Calculated properties

Task: estimate the r2SCAN result for orthorhombic sodium silver oxide NaAg$_3$O$_2$ [Ibam].
Answer: rms displacement along one axis at 298 K (Na) 0.120 Å, rms displacement along one axis at 298 K (Ag) 0.132 Å and rms displacement along one axis at 298 K (O) 0.122 Å

Task: estimate the r2SCAN result for orthorhombic Y-Nb-Rh-Bi compound YNbRh$_2$Bi$_2$ [Pmn2$_1$].
Answer: rms displacement along one axis at 298 K (Y) 0.073 Å, rms displacement along one axis at 298 K (Nb) 0.069 Å, rms displacement along one axis at 298 K (Rh) 0.074 Å and rms displacement along one axis at 298 K (Bi) 0.072 Å

Q: What does r2SCAN give for orthorhombic platinum tin sulfide PtSnS [Pca2$_1$]?
A: The rms displacement along one axis at 298 K (Pt) is 0.063 Å, the rms displacement along one axis at 298 K (Sn) is 0.068 Å and the rms displacement along one axis at 298 K (S) is 0.070 Å.

Q: What does r2SCAN give for orthorhombic Th(SO$_4$)(OH)$_2$ [Pnma]?
A: The rms displacement along one axis at 298 K (Th) is 0.080 Å, the rms displacement along one axis at 298 K (H) is 0.200 Å, the rms displacement along one axis at 298 K (S) is 0.084 Å and the rms displacement along one axis at 298 K (O) is 0.122 Å.

Q: What does r2SCAN+U give for MgCrV(PO4)2F2 [P-1]?
A: The rms displacement along one axis at 298 K (Mg) is 0.082 Å, the rms displacement along one axis at 298 K (Cr) is 0.063 Å, the rms displacement along one axis at 298 K (V) is 0.066 Å, the rms displacement along one axis at 298 K (P) is 0.065 Å, the rms displacement along one axis at 298 K (O) is 0.092 Å and the rms displacement along one axis at 298 K (F) is 0.086 Å.

Q: What does r2SCAN+rVV10 give for hexagonal LaBr$_3$?
A: The rms displacement along one axis at 298 K (La) is 0.104 Å and the rms displacement along one axis at 298 K (Br) is 0.115 Å.

Task: estimate the r2SCAN result for rhombohedral zinc aluminum oxide ZnAl$_{10}$O$_{16}$ [R3m].
Answer: rms displacement along one axis at 298 K (Zn) 0.063 Å, rms displacement along one axis at 298 K (Al) 0.057 Å and rms displacement along one axis at 298 K (O) 0.062 Å

Task: estimate the r2SCAN result for CaPdIn2 [Cmcm].
Answer: rms displacement along one axis at 298 K (Ca) 0.111 Å, rms displacement along one axis at 298 K (Pd) 0.097 Å and rms displacement along one axis at 298 K (In) 0.098 Å